Calculated properties

Within r²SCAN ΔSCF on r²SCAN+rVV10 geometries, an S atom (in F3S; bonded to 3 F, and to Ge of the surface) of reacted SF6 (split into F3S (on Ge), F (on Ge) and 2 × F (on Si)) on Si₀.₅Ge₀.₅(100)-p(2×2) (clean, asymmetric-dimer model) (coverage 0.82 × 10¹⁴ cm⁻²) (remark: not checked against measurements; one random arrangement of the alloy; other products may be lower) is found to have an initial-state component of the S 2p3/2 binding energy shift with respect to S coordinated by 6 F atoms in gaseous SF₆ of -5.87 eV.